Computed values

| Crystal | Space group | Case | Method | Surface energy [J/m2] |
|---|---|---|---|---|
| 3R-NbS$_2$ | R3m, No. 160 | (01-18) face | r2SCAN+rVV10 | 0.67 |
| C$_6$Te$_2$F$_{12}$ | P2$_1$/c, No. 14 | (1 0 -1) face | r2SCAN+rVV10 | 0.13 |